Calculated properties

Calculations on the reaction Ga(CH3)3(g) → Ga(CH3)2* + CH3* (dissociative adsorption; Ga(CH3)2 goes to the N atom and CH3 to the Ga atom) at two bonded surface atoms (bare Ga and bare N) on clean GaN(10-10), strained by −3.0% in its plane (1.24 nm² cell) with r²SCAN+rVV10 (remark: this method missed its lab check on barriers; no saddle was found; the barrier from the intact adsorbed state is unknown) yield an activation barrier relative to the start of the reaction pathway of 0.00 eV.
With rev-vdW-DF2 on r²SCAN+rVV10 geometries, we obtain for the reaction Si-C + NH3 → Si-NH2 + H-C of one molecule with one Si-C bond in amorphous Si-O-C network in which 9% of the atoms are C and none are H (model stoichiometry Si42C10O64) (reaction at Si having 2 Si–O and 2 Si–C bonds, cleaving a representative 1.89 Å bond to C that is 4-fold coordinated by Si at 84°, 103° and 112° to the cleaved bond) (remark: barely checked against measurements; the glass is a bond-switching model; other bonds change too; probably about 0.2 eV too low, to judge by coupled cluster on molecules; includes the molecule's move from another atom, where it may react more easily) a barrier height from the molecule's lowest-energy configuration adjacent to the bond of 3.05 eV.
Calculations on the etch step (*Si)GeCl3 + HF(g) → *SiH + GeCl3F(g) (HF breaking the last Ge-Si back bond) on Si(111) with one H on each top Si atom (1.15 nm² surface cell) with ωB97M-V//r²SCAN+rVV10 (remark: r2SCAN+rVV10 missed its lab check on barriers) yield a barrier height measured from the adsorbed state of 2.62 eV, an energy of the transition state relative to the isolated reactants of 2.39 eV and an Ea,rev (from the adsorbed products) of 2.33 eV.
Calculations on the reaction Si-Si + H2 → Si-H + H-Si of one molecule with one Si-Si bond in hydrogenated amorphous silicon carbide (SiC:H) with 42% H (modelled as Si40C44H60) (at one 2.41 Å bond picked as typical, with the attacked Si bonded to 3 C and 1 Si, and the leaving Si to 3 C and 1 Si at angles of 100°, 104° and 118° to the bond) with r²SCAN on r²SCAN+rVV10 geometries (remark: barely checked against measurements; the glass is a bond-switching model; other bonds change too; probably about 0.2 eV too low, to judge by coupled cluster on molecules; the highest of 4 saddles; the molecule is no longer intact at the start; the search may have missed a lower form) yield a barrier height from the molecule's lowest-energy configuration adjacent to the bond of 2.19 eV.
Calculations on the etch step (*O)SiF3 + COF2(g) → *OCOF + SiF4(g) (COF2 breaking the last Si-O back bond; once the site has reacted with 2 HF) on SiO2 (amorphous, OH surface density 4.1/nm²) (at the Si atom initially coordinated to three F at 1.56, 1.57 and 1.57 Å and one O at 1.60 Å, breaking the 1.60 Å bond, 1.45 nm² supercell) with HSE06-D3(BJ)//r²SCAN+rVV10 with a CCSD(T) cluster correction (remark: r2SCAN+rVV10 missed its lab check on barriers; one patch of a glass that a learned potential made; one site of one small amorphous model; the surface is metastable, as it has a lower form) yield a barrier height ΔE‡ above the adsorbed pre-reaction complex of 1.99 eV, an E(TS) − E(separated reactants) of 1.59 eV, a reverse barrier height measured from the adsorbed product state of 2.05 eV and a largest forward energy span between any two states of the reaction profile, including desorption of 1.99 eV.
With HSE06-D3(BJ)//r²SCAN+rVV10, we obtain for the reaction SiHCl3 → SiHCl2* + Cl* (opening one of the surface's Si-Ge bonds) on Cl/Si0.5Ge0.5(100)-(2×1) (two Cl per dimer, one on each atom) (1.22 nm² supercell) (remark: r2SCAN+rVV10 missed its lab check on barriers; a lower path may exist; one random arrangement of the alloy) a barrier height measured from the adsorbed state of 2.67 eV and an apparent barrier (transition state vs. separated reactants) of 2.31 eV.
Calculations on the reaction O-H* + Hf(OtBu)4 → O-Hf(OtBu)3* + tBuOH (Hf(OtBu)4 = tetrakis(tert-butoxo)hafnium) at a full inhibitor layer of acetylacetone (enol) (bound by Hacac + OH* → C5H7O2* + H2O; 3.3 per nm²) on amorphous HfO2 with 6.7 OH per 100 Å² of surface (1.19 nm² supercell) with r²SCAN+rVV10 (remark: not checked against measurements; crowded by its periodic images; from a constrained structure, not a true saddle; one patch of a glass that a learned potential made) yield a barrier height measured from the adsorbed state of 4.14 eV.
With rev-vdW-DF2//r²SCAN+rVV10, we obtain for the reaction MoCl5 → MoCl4* + Cl* on wurtzite CoO(0001) with 5.7 bridging OH per nm² (a model of cobalt's native oxide) (1.40 nm² cell) (remark: r2SCAN+rVV10 missed its lab check on barriers; a higher saddle may lie on the way; a lower path may exist; includes a rearrangement of the surface; other bonds change too; this method nearly closes the oxide's gap) a barrier height measured from the adsorbed state of 0.34 eV.
Calculations on the reaction N-H* + HfCl4 → N-HfCl3* + HCl on amorphous Si3N4 slab terminated by F (4.3 per nm²) and NH (4.3 per nm²) (1.16 nm² supercell) with r²SCAN+rVV10 (remark: this method missed its lab check on barriers; its edge-sharing tetrahedra may be unusually reactive; one patch of a glass that a learned potential made; the slab has a lower form) yield a barrier height measured from the adsorbed state of 1.22 eV and an apparent barrier (transition state vs. separated reactants) of 0.24 eV.
With RPBE//r²SCAN+rVV10, we obtain for the etch step (*Ge)(*GeH)2GeH + H2O(g) + H2O(g) → (*GeH)2GeH(OH) + *GeH + H2O(g) (H2O breaking the Ge-Ge back bond, with a second H2O as the proton's relay) on H-terminated Ge(110) (one H per surface Ge atom) (1.36 nm² surface cell) (remark: r2SCAN+rVV10 missed its lab check on barriers) a barrier height ΔE‡ above the adsorbed pre-reaction complex of 1.99 eV, an E(TS) − E(separated reactants) of 1.90 eV and a reverse barrier height measured from the adsorbed product state of 0.74 eV.
With PBE0-D3(BJ) on r²SCAN+rVV10 geometries, we obtain for the reaction Al-O + H2 → Al-H + H-O of one molecule with one Al-O bond in Al2O3 (amorphous) (one site selected for a low-lying transition state and product, d(Al–O) = 1.83 Å, ∠Al–O–Al = 118° and 148° involving this bond, attacked Al with 5 O neighbors, leaving O with 3 Al) (remark: barely checked against measurements; a learned potential made the glass; other bonds change too; probably about 0.2 eV too low, to judge by coupled cluster on molecules; the search is unsure in glasses with a metal) a barrier height from the molecule's lowest-energy configuration adjacent to the bond of 0.30 eV.
Calculations on the reaction Ru(dmbd)(CO)2* + H2 → Ru(dmbd)(CO)(H2)* + CO on amorphous TiO2 (4.1 OH/nm²) after the reaction Ru(dmbd)(CO)3 → Ru(dmbd)(CO)2* + CO (1.46 nm² supercell) with optB88-vdW//r²SCAN+rVV10 (remark: not checked against measurements; one patch of a glass that a learned potential made; the ligand could probably leave far faster unaided) yield a barrier height measured from the adsorbed state of 1.78 eV and an apparent barrier (transition state vs. separated reactants) of 1.53 eV.
Calculations on the ligand transfer F* + Hacac → acac* + HF, which hands acac to a top Zn atom (originally bonded to 4 F and 1 O) on fluorinated wurtzite ZnO(10-10), with 11.9 F per nm² (1.34 nm² cell) with r²SCAN+rVV10 (remark: this method missed its lab check on barriers; a higher saddle may lie on the way; the surface is metastable, as it has a lower form) yield a barrier height measured from the adsorbed state of 0.51 eV, an energy of the transition state relative to the isolated reactants of -0.77 eV, an Ea,rev (from the adsorbed products) of 0.05 eV and an effective activation energy Ea,eff (largest uphill climb from any state to a later one, desorption included) of 0.72 eV.
With r²SCAN+rVV10, we obtain for the reaction [C4H8S]H* + RuO4 → [C4H8S]ORuO2(OH)* at a full inhibitor layer of butanethiol (bound by BuSH → C4H9S* + ½ H2; 6.1 per nm²) on clean (111) facet of Cu (1.48 nm² supercell) (remark: not checked against measurements; an unconfirmed saddle; the adsorbed precursor is ionized, so this holds only at about one per cell) a barrier height measured from the adsorbed state of 1.31 eV.
With RPBE//r²SCAN+rVV10, we obtain for the ligand transfer Cl* + Al(CH3)3 → CH3* + AlCl(CH3)2, which hands CH3 to a top Ni atom (originally bonded to 5 Cl) on NiCl2(10-14) (1.44 nm² cell) (remark: r2SCAN+rVV10 missed its lab check on barriers; a lower path may exist; its electronic state is in doubt; no saddle was found; the product has a lower form) a barrier height measured from the adsorbed state of 0.01 eV and an effective activation energy Ea,eff (largest uphill climb from any state to a later one, desorption included) of 0.07 eV.
Calculations on the reaction Si-O + HBr → Si-Br + H-O of one molecule with one Si-O bond in Si2N2O (amorphous) (for the bond that gave the lowest TS in the search) with PBE0-D3(BJ) on r²SCAN+rVV10 geometries (remark: barely checked against measurements; a learned potential made the glass; probably about 0.2 eV too low, to judge by coupled cluster on molecules; the attacked bond doesn't fully break) yield a barrier height from the molecule's lowest-energy configuration adjacent to the bond of 0.23 eV.
With rev-vdW-DF2//r²SCAN+rVV10, we obtain for the reaction H2S(g) → SH* + H* (dissociative adsorption; SH goes to the Ga atom and H to the As atom) at a threefold atom at the trench's edge and the dimer atom that it bears (bare Ga and bare As) on clean GaAs(001)-β2(2×4) (2.55 nm² surface cell) (remark: r2SCAN+rVV10 missed its lab check on barriers) a ΔE‡ (from the adsorbed state) of 0.73 eV, an apparent activation energy (TS relative to the separated reactants) of 0.07 eV and an energy barrier of the reverse step of 0.91 eV.
With rev-vdW-DF2//r²SCAN+rVV10, we obtain for the ligand transfer F* + Sn(acac)2 → acac* + SnF(acac), which hands acac to a top In atom (originally bonded to 3 O and 3 F) on fluorinated bixbyite In2O3(111) with 3.4 F/nm² (1.78 nm² surface cell) (remark: r2SCAN+rVV10 missed its lab check on barriers; a higher saddle may lie on the way; a lower path may exist; the barrier may be largely the molecule's release from another site) a barrier height measured from the adsorbed state of 0.88 eV, an energy of the transition state relative to the isolated reactants of -0.21 eV and an Ea,rev (from the adsorbed products) of 1.18 eV.
Calculations on the ligand transfer F* + BCl3 → Cl* + BFCl2, which hands Cl to the added Hf atom (originally bonded to 6 F) on (100) surface of HfF4 with one extra HfF4 unit (1.52 nm² surface cell) with RPBE//r²SCAN+rVV10 (remark: r2SCAN+rVV10 missed its lab check on barriers; a higher saddle may lie on the way) yield a barrier height measured from the adsorbed state of -0.27 eV, an energy of the transition state relative to the isolated reactants of 0.44 eV, an Ea,rev (from the adsorbed products) of 0.32 eV and an effective activation energy Ea,eff (largest uphill climb from any state to a later one, desorption included) of 0.72 eV.
Calculations on the reaction CH3O3S* → CH3O2S* + O* at a full inhibitor layer of methanesulfonic acid (bound by MeSO3H → CH3SO3* + ½ H2; 6.1 per nm²) on clean (110) facet of W (1.48 nm² supercell) with optB88-vdW//r²SCAN+rVV10 (remark: r2SCAN+rVV10 missed its lab check on layers' densities and losses) yield an activation energy of 1.14 eV.
With r²SCAN+rVV10, we obtain for the reaction NH2* + H* → NH3(g) (recombinative desorption) at two neighbouring top atoms (Sc-NH2 and Ga-H) on GaN(0001) with co-adsorbed H on surrounding sites (3/4 ML H, 1.05 nm² supercell) (remark: this method missed its lab check on barriers; the surface rearranged as it relaxed) an activation barrier of 2.23 eV, an activation energy of the reverse reaction starting from the adsorbed products of 0.61 eV and a maximum uphill energy along the full pathway through desorption, from any state to any later one of 3.18 eV.
Calculations on the reaction GeH4(g) → GeH3* + H* (dissociative adsorption; GeH3 goes to the C atom and H to the Si atom) at an atom of a step's edge and a top atom bonded to it (bare C and bare Si) on otherwise H-terminated 4H-SiC(0001) with bilayer steps (2.62 nm² surface cell) with HSE06-D3(BJ)//r²SCAN+rVV10 (remark: r2SCAN+rVV10 missed its lab check on barriers) yield a ΔE‡ (from the adsorbed state) of 0.23 eV, an apparent activation energy (TS relative to the separated reactants) of -0.37 eV and an energy barrier of the reverse step of 2.33 eV.
Calculations on the reaction phenol → C6H5O* + H* (by C-H scission) on clean (110) facet of Mo (1.12 nm² supercell) with RPBE//r²SCAN+rVV10 (remark: r2SCAN+rVV10 missed its lab check on barriers) yield a barrier height measured from the adsorbed state of 0.93 eV and an apparent barrier (transition state vs. separated reactants) of 0.05 eV.
Calculations on the reaction [C5H7O2]* + MoO2Cl2 → Cl* + [C5H7O2]MoO2Cl* at a full inhibitor layer of acetylacetone (enol) (bound by Hacac → C5H7O2* + ½ H2; 2.7 per nm²) on clean (0001) facet of Co (1.47 nm² supercell) with rev-vdW-DF2//r²SCAN+rVV10 (remark: not checked against measurements; a structure isn't fully relaxed; from a constrained structure, not a true saddle; the adsorbed precursor is ionized, so this holds only at about one per cell) yield a barrier height measured from the adsorbed state of 0.49 eV.
Calculations on the reaction SiMe2(NMe2)2 → C6H17N2Si* + H* (by C-H scission; SiMe2(NMe2)2 = bis(dimethylamino)dimethylsilane) on clean (111) facet of Pt (1.07 nm² supercell) with optB88-vdW//r²SCAN+rVV10 (remark: r2SCAN+rVV10 missed its lab check on barriers; its electronic state is in doubt) yield a barrier height measured from the adsorbed state of 0.77 eV and an apparent barrier (transition state vs. separated reactants) of -0.90 eV.
Calculations on the etch step *Ag + *Br → AgBr(g) (the Ag is an adatom, and takes Br from the terrace) on Ag(111) with 0.9×10¹⁴ Br/cm² on its terrace (1.15 nm² surface cell) with r²SCAN+rVV10 (remark: not checked against measurements; the saddle may be that of another motion) yield an activation barrier of 0.06 eV, an Ea,rev (from the adsorbed products) of 0.07 eV and an effective activation energy Ea,eff (largest uphill climb from any state to a later one, desorption included) of 2.50 eV.
With rev-vdW-DF2//r²SCAN+rVV10, we obtain for the reaction Cl* + H* → HCl(g) (recombinative desorption) at neighbouring atoms of two dimers in one row (Ge-Cl and Ge-H) on otherwise H-covered Ge(001)-2×1, with one Sn atom as the first atom's partner in its dimer (2.56 nm² cell) (remark: r2SCAN+rVV10 missed its lab check on barriers; no saddle was found) an activation barrier of 1.85 eV.
Calculations on the reaction WCl5 → WCl4* + Cl* at a full inhibitor layer of acetic acid (bound by AcOH → C2H3O2* + ½ H2; 5.6 per nm²) on clean TiN(100) (1.78 nm² supercell) with r²SCAN+rVV10 (remark: not checked against measurements; a higher saddle may lie on the way; the adsorbed precursor is ionized, so this holds only at about one per cell) yield a barrier height measured from the adsorbed state of 2.85 eV.
With RPBE//r²SCAN+rVV10, we obtain for the reaction H2O(g) → OH* + H* (dissociative adsorption; OH goes to the In rest atom and H to the In adatom) at an adatom and the nearest rest atom (bare In and bare In) on clean InN(0001) surface with indium adatoms in a (2×2) arrangement (1.30 nm² surface cell) (remark: r2SCAN+rVV10 missed its lab check on barriers) a ΔE‡ (from the adsorbed state) of 0.93 eV and an energy barrier of the reverse step of 1.56 eV.
With ωB97M-V//r²SCAN+rVV10, we obtain for the ligand transfer F* + SiCl2(CH3)2 → Cl* + SiFCl(CH3)2, which hands Cl to a top Zr atom (originally bonded to 6 F) on β-ZrF4(100) (1.54 nm² cell) (remark: r2SCAN+rVV10 missed its lab check on barriers) a barrier height measured from the adsorbed state of 1.07 eV, an energy of the transition state relative to the isolated reactants of 0.15 eV, an Ea,rev (from the adsorbed products) of 1.06 eV and an effective activation energy Ea,eff (largest uphill climb from any state to a later one, desorption included) of 1.07 eV.
With HSE06-D3(BJ)//r²SCAN+rVV10, we obtain for the reaction O-H* + MoCl5 → O-MoCl4* + HCl on amorphous Ta2O5 with 4.7 OH per 100 Å² of surface (1.27 nm² supercell) (remark: r2SCAN+rVV10 missed its lab check on barriers; a higher saddle may lie on the way; includes a surface proton's move; one patch of a glass that a learned potential made; other bonds change too; the slab has a lower form) a barrier height measured from the adsorbed state of 0.33 eV.